DFT results

PBEsol ΔSCF on r2SCAN geometries gives a Ru atom (bonded to 1 O at 1.93 Å and 9 Ru at 2.55 to 2.75 Å; bonded to the added O; 4.1 Å into the electrode from the electrode's other outer plane) at interstitial O (3.5 Å into the electrode from the electrode's outer plane) in a stack of amorphous SiO2 between Ru(0001) electrodes with 1.1 more O per nm² (remark: atoms' shifts narrowly missed their lab check; one small model of the interface) a Ru 3d binding energy relative to gas-phase RuO4 (solid referenced to the Fermi level, gas to the vacuum level) of -14.38 eV, a Ru 3d core-level shift (CLS) referenced to the mean binding energy within the electrode in the absence of the defect of 0.21 eV, a ruthenium 3d chemical shift excluding final-state screening, referred to the average photoemission line inside the electrode when the defect is not present of 0.22 eV and a screening contribution to the Ru 3d binding-energy shift, referenced to the average inside the electrode of the defect-free stack of -0.01 eV.